DFT-LDA predicts that ZrFeCo₄ in F4̄3m, cubic has a near-Fermi-level density of states (DOS, window half-width ≈ 0.4 eV) of 1.333 states/eV per atom, a spin polarization near E_F of -58.67 % and a maximum local spin moment of 2.814 Bohr magnetons. HSE06 hybrid DFT predicts that the neutral point defect Ir_{Al} in TaIrAl in P6̄2m, hexagonal (27-atom cell, from the pure elements) (remark: doubtful: it includes the strain energy of another functional's geometry) has an E_f of -0.36 eV. HSE06 hybrid DFT predicts that the (0001) surface of IrRh3Cu3 in P63/m (8.6 Å film) has a near-Fermi-level density of states (DOS, window half-width ≈ 0.2 eV) of 0.615 states/eV per atom. PBEsol+DMFT gives the (110) surface plane of V₄CrIr₅ in P4/mmm, tetragonal (7.6 Å film) a largest screened d-shell local moment in the paramagnetic phase of 1.729 Bohr magnetons, a largest unscreened (instantaneous) d-shell local moment of 2.692 Bohr magnetons and a quasiparticle mass enhancement 1/Z of 1.532. DFT (PBEsol) predicts that the neutral point defect V_{Bi} (site 2 of 2) in ZnBi₂MnO₆ in R3, rhombohedral (30-atom cell, from the pure elements) has an E_f of 4.66 eV. DFT-LDA gives Mn₅Al₈ in R3m, rhombohedral a near-Fermi-level density of states (DOS, window half-width ≈ 0.4 eV) of 0.733 states/eV per atom and a maximum local spin moment of 0.000 Bohr magnetons. r2SCAN meta-GGA gives the neutral point defect Hᵢ in Hf₃VO₈ in C2/m, monoclinic (36-atom cell, from the pure elements) an E_f of -0.21 eV. DFT (PBEsol) gives a neutral Ca-on-Ga antisite (site 2 of 3) in Ca2Cu3ZnGa4 in P-4m2 (30-atom cell, from the pure elements) an E_f of 1.28 eV. mBEEF predicts that the point defect La_{Y} (next to 2 Pt, 1 S and 3 Se) in Y₄PtSe₂S in P2/m, monoclinic (1 in 16) has a near-Fermi-level density of states (DOS, window half-width ≈ 0.4 eV) of 0.541 states/eV per atom. HSE06 hybrid DFT gives YHg₃ in P6₃/mmc, hexagonal a near-Fermi-level density of states (DOS, window half-width ≈ 0.2 eV) of 0.387 states/eV per atom. BEEF-vdW predicts that CuAgMnSiS4 in I-4 has a maximum local spin moment of 4.280 Bohr magnetons. rev-vdW-DF2 predicts that Sc₂InS in R3m, rhombohedral has a near-Fermi-level density of states (DOS, window half-width ≈ 0.2 eV) of 0.581 states/eV per atom and an average band velocity magnitude at E_F of 3.397 10⁵ m/s.